Simulation summary

| crystal | space group | system | functional | remark | result |
|---|---|---|---|---|---|
| monoclinic Y2OsNiSi2Ge2 | Pm | - | r2SCAN meta-GGA | - | a-axis length 4.101 angstrom; lattice parameter b 4.140 angstrom; unit-cell parameter c 8.645 angstrom; density ρ 7.314 g/cc; average distance from each atom to its closest neighbor 2.510 angstrom; average nearest-neighbor distance around Ge (CN = 3) 2.395 angstrom |
| RhPt8Al2 | C2/m | (001) surface, 17.7 Å film | HSEsol | - | vacuum work function 4.95 eV |
| tetragonal Co-Ni-Cu compound CoNi2Cu | P4/mmm | - | r2SCAN meta-GGA | - | a-axis length 2.482 angstrom; unit-cell parameter c 6.986 angstrom |
| tetragonal Ca-Pd-Ag compound CaPd2Ag4 | I4/mmm | neutral point defect V_Ag, 28-site supercell, all Δμ = 0 relative to the elemental phases | r2SCAN meta-GGA | - | defect formation enthalpy ΔHf 0.59 eV |
| RbScTe2 | P63/mmc | - | r2SCAN meta-GGA | - | cell volume per atom 34.3 Å³ per atom |
| tetragonal La2Pt4GeSi3 | P-4m2 | neutral point defect V_Pt (site 2 of 3), 30 atoms per supercell | r2SCAN meta-GGA | - | mean outward NN displacement Δr around the defect 0.078 angstrom; maximum host-atom displacement 0.197 angstrom |
| tetragonal La2Ni3AgSi4 (lanthanum nickel silver silicide) | P-4m2 | neutral point defect Ag_i, 30 atoms per supercell | HSE06 hybrid DFT | - | density of states within about 0.4 eV of the Fermi energy 0.314 states/eV per atom |
| trigonal Cs3F2Cl | P-3m1 | (10-10) surface plane, slab thickness = 3.8 Å | DFT (PBEsol) | - | CBM depth below vacuum 0.92 eV |
| TaCrGe | P-62m | (10-10) surface, 17.4 Å film | r2SCAN meta-GGA | - | net magnetization 0.67 μB/atom |
| cubic Hf6Zr2N (hafnium zirconium nitride) | Fm-3m | (111) surface plane, slab thickness = 15.4 Å | optB88-vdW | - | vacuum work function 4.85 eV |
| L12 Pt3Ag | Pm-3m | Ta substituting for Pt, 1 in 24 | MS-B86bl | doubtful: it includes the strain energy of another functional's geometry | ΔE_sub -2.31 eV |
| orthorhombic Sc3InGa2N6 (scandium indium gallium nitride) | Amm2 | neutral point defect V_Sc (site 1 of 3), 24-site supercell, all Δμ = 0 relative to the elemental phases | DFT-LDA | doubtful: it includes the strain energy of another functional's geometry | defect formation enthalpy ΔHf 9.39 eV |